DFT results

[DFT-r2SCAN] Ti-Rh-Ga compound Ti2Rh5Ga [Pbam, #55], (010) face: surface formation energy = 2.39 J m⁻²
[G₀W₀@r2SCAN, with the vacuum from r2SCAN] Ca3VN3 (calcium vanadium nitride) [Cmcm, #63], (010) face: G0W0 electron affinity of the most stable surface = 1.01 eV, G0W0 ionization potential of the most stable surface = 2.68 eV